* Rb₂RuTe₃O₁₂ (R3̄m): r²SCAN electrons per atom (filled shells, Rb 4p) 6.0, band centre from the valence band top (filled shells, Rb 4p) -9.82 eV, electrons per atom (filled shells, Ru 4d) 5.8, band centre from the valence band top (filled shells, Ru 4d) -3.49 eV, electrons per atom (filled shells, Te 5s) 0.7, band centre from the valence band top (filled shells, Te 5s) -11.13 eV
* Zr-Zn compound Zr₂Zn₃ (Fdd2): r²SCAN electrons per atom (filled shells, Zr 4d) 3.5, band centre from the Fermi level (filled shells, Zr 4d) -1.42 eV, electrons per atom (filled shells, Zn 3d) 9.9, band centre from the Fermi level (filled shells, Zn 3d) -7.20 eV
* Sr3Zn3Bi (P63/m): r²SCAN electrons per atom (filled shells, Zn 3d) 10, band centre from the Fermi level (filled shells, Zn 3d) -7.47 eV, electrons per atom (filled shells, Bi 6s) 1.9, band centre from the Fermi level (filled shells, Bi 6s) -10.48 eV, electrons per atom (filled shells, Bi 6p) 4.9, band centre from the Fermi level (filled shells, Bi 6p) -1.90 eV
* LiGe2MoO6 (C2/c): r2SCAN+U electrons per atom (filled shells, O 2p) 5.0, band centre from the valence band top (filled shells, O 2p) -3.85 eV